Calculated properties

Formula; Symmetry; System; lab value; Method; Remark; Calculated energy gap [eV]
Tl2SeO4; Pnma; -; -; PBE0; it relaxed far from the starting structure; 5.4
orthorhombic iridium monosilicide; -; -; -; PBE0; -; 0.0
Ba4B11O20F; Cmc21, No. 36; r2SCAN-optimized structure; -; G0W0 from HSE06; -; 8.4
magnesium monoxide; -; -; band gap = 7.8 eV (magnesia); r2SCAN0; -; 8.1